DFT results

When Nb<sub>5</sub>Ta<sub>6</sub> in #12 is calculated with vdW-DF3-opt1 (remark: doubtful: it includes the strain energy of another functional's geometry), the formation energy is 0.00 eV/atom.
We ran DFT (PBEsol) on SnPb<sub>4</sub>Se<sub>2</sub>Te<sub>3</sub> in #12 (remark: doubtful: it relaxed to a cell whose proportions differ from the given one's by over 8%) and found that its formation energy is -0.41 eV/atom.